With r2SCAN meta-GGA, we obtain for Pca2₁ ZrO2 with 6.25% Al on cation sites, compensated by vacancies on 1.56% of O sites (clamped to the polar phase's (111) plane at +1% biaxial strain, in its own lowest orientation, one quasi-random Zr30Al2O63 cell) (remark: not checked against measurements) a shortest axis of the pseudocubic unit cell of 5.067 angstrom, a bpc (apc ≤ bpc ≤ cpc) of 5.087 angstrom and a longest edge of the pseudocubic cell of 5.307 angstrom. Calculations on Ga/Ta-codoped ZrO2 in the antipolar Pbca phase, 12.5 cation% Ga and 12.5 cation% Ta (stress-free, one quasi-random Zr24Ga4Ta4O64 cell) with DFT-LDA (remark: not checked against measurements) yield a shortest axis of the pseudocubic unit cell of 4.935 angstrom, a bpc (apc ≤ bpc ≤ cpc) of 4.988 angstrom and a longest edge of the pseudocubic cell of 5.154 angstrom. With r2SCAN+rVV10, we obtain for tetragonal P42/nmc HfO2 co-doped with Gd on 6.25% of cation sites and F on 3.12% of anion sites (stress-free, one quasi-random Hf30Gd2O62F2 cell) (remark: not checked against measurements; the tetragonal cell is distorted, and is tetragonal only on average) a shortest axis of the pseudocubic unit cell of 5.082 angstrom, a bpc (apc ≤ bpc ≤ cpc) of 5.093 angstrom and a longest edge of the pseudocubic cell of 5.193 angstrom. With DFT-LDA, we obtain for La/F co-doped HfO2 (antipolar o-phase, Pbca, 3.12% La on cation sites, 1.56% F on anion sites) (stress-free, one quasi-random Hf31LaO63F cell) (remark: not checked against measurements) a shortest axis of the pseudocubic unit cell of 4.974 angstrom, a bpc (apc ≤ bpc ≤ cpc) of 5.024 angstrom and a longest edge of the pseudocubic cell of 5.189 angstrom.